Computed values

| formula | space group | system | functional | result |
|---|---|---|---|---|
| Pd5CuSn2 | Pmm2 | - | PET-OMat-S (machine-learned potential) | min. optical phonon freq. at Γ (imag. as negative) 65.01 1/cm |
| MoS2 | - | free-standing 2D crystal, on the lattice of MoSe2 | PBEsol | E_vac − E_CBM 4.79 eV |
| GeSi3O8 | P312 | P312 order with 38% unlike pairs | SevenNet-0+D3(BJ) (machine-learned potential) | atomic volume 16.1 Å³/atom |
| Cd2SnSe2Te | #139 | - | LDA | unit cell dimension a 4.154 angstrom; cell parameter along the c axis 17.13 angstrom; density ρ 7.067 g/cm^3; mean NN distance 2.777 angstrom |